Calculated properties

clean W(110), surface W atom (bonded to H and 10 W, and to C and Zr of the adsorbate; level with the adsorbate-free surface's top heavy atom) beside reacted Zr(NMe2)4 (split into C8H23N4Zr (on W) and H (on W)), coverage 0.88 per nm² by PBEsol ΔSCF on r²SCAN+rVV10 geometries (remark: its lab check passed, but had no case like this; other products may be lower) -> W 4f7/2 XPS peak position on a Fermi-referenced binding-energy scale calibrated with one measured line 31.17 eV, W 4f7/2 relative binding energy (substrate line set to zero) -0.22 eV